Calculated properties

compound & symmetry & case & theory & remark & result \\
\hline
CaHOAt & C2/m & (010) surface, slab thickness = 8.3 Å & TM & - & conduction band minimum below the vacuum level 2.20 eV \\
Pb2CdTe3 & P-3m1 & (11-20) surface, 11.1 Å film & N12-SX & - & IP 4.94 eV \\
Pd12InSb3 & P4/mmm & - & LDA (VWN) & - & electronic density of states near the Fermi level (within about 0.4 eV) 0.480 states/eV per atom \\
IrTi$_2$Ge$_2$ & P4/mnc & (100) surface, slab thickness = 9.6 Å & r2SCAN+SOC & doubtful: it includes the strain energy of another functional's geometry & surface energy γ 1.55 J/m2 \\
Sc$_3$SiSe$_2$ & C2/c & (010) surface, slab thickness = 5.7 Å & TM & doubtful: it includes the strain energy of another functional's geometry & surface energy γ 1.70 J/m2 \\
Rh$_2$LaP$_2$ & P4/nmm & - & r2SCAN+SOC & - & volume 17.0 Å³ per atom \\
WMo2Ru3 & P-6m2 & neutral Mo vacancy, 54-atom cell & GGA-PBEsol & - & electronic density of states near the Fermi level (within about 0.4 eV) 0.952 states/eV per atom \\
Ag$_3$RbBr$_6$ & P1 & Cl substituting for Br (Cl$_\text{Br}$) (site 2 of 6), x_Cl = 16.7% & HISS & doubtful: the cells may differ in a second way, such as a distortion that only some of them made, so their differences needn't come from the stated change & calculated largest gap near E$_F$ 2.917 eV; calculated HOMO-LUMO gap 0.948 eV \\